Calculated properties

Rh-Cd compound Rh₂Cd₃ (P-3m1) | r2SCAN | DOS within ~0.2 eV of E_F: 0.343 states/eV per atom
Mn₅Ge (manganese germanide) (P-62m) | HISS | DOS within ~0.2 eV of E_F: 0.534 states/eV per atom